r²SCAN gives HfSnO4 (Pnc2) a highest zone-center phonon frequency of the computed cell of 766.1 cm-1 and a ΔH_mix relative to SnO2 (Pbcn) and HfO2 (Pbcn) of 13.85 meV atom⁻¹.